Simulation summary

- (101)-oriented tetragonal Ti2VGe2 surface [P4/mbm], 10.8 Å thick film: hybrid DFT (HSE06) (remark: doubtful: it includes the strain energy of another functional's geometry) surface energy 2.2 J/m²
- (010)-oriented monoclinic PtPdTe2Se2 surface [P21/c], 6.5 Å thick film: DFT-PBEsol (remark: doubtful: this method may have relaxed the cell to another structure than the given one) surface energy 0.4 J/m²
- (100)-oriented monoclinic copper(II) hexafluorozirconate surface [C2/m], 8.6 Å thick film: hybrid DFT (HSE06) (remark: doubtful) surface energy 0.6 J/m²
- Cd2GeSe4 [I-42m], (101) surface, 21.0 Å film: hybrid DFT (HSE06) surface energy 0.2 J/m²
- Au3InAl [P21/m], (001) surface, 16.1 Å film: r2SCAN-L (remark: doubtful: it includes the strain energy of another functional's geometry) surface energy 0.5 J/m²
- (100)-oriented tetragonal TiCuSb surface [I4/mmm], 11.6 Å thick film: r2SCAN+SOC (remark: doubtful: it includes the strain energy of another functional's geometry) surface energy 1.2 J/m²
- (110)-oriented monoclinic Rh3Cu7 surface [C2/m], 10.5 Å thick film: BEEF-vdW (remark: doubtful: it includes the strain energy of another functional's geometry) surface energy 1.7 J/m²
- LuPo [Fm-3m], (110) surface, 13.0 Å film: r2SCAN+SOC (remark: doubtful: it includes the strain energy of another functional's geometry) surface energy 0.5 J/m²
- PtCu2Al2 [P3m1], (11-20) surface, 4.1 Å film: MACE-MPA-0 (machine-learned potential) surface energy 1.1 J/m²
- (11-20)-oriented rhombohedral InGeTe2 surface [R-3m], 6.4 Å thick film: DFT (LDA) (remark: doubtful: it includes the strain energy of another functional's geometry) surface energy 0.5 J/m²
- (001)-oriented tetragonal Ir2Rh surface [I41/amd], 17.2 Å thick film: DFT-PBEsol surface energy 3.1 J/m²
- (100)-oriented tetragonal dizirconium silicide surface [I4/mmm], 7.7 Å thick film: SG4 (remark: doubtful: it includes the strain energy of another functional's geometry) surface energy 2.1 J/m²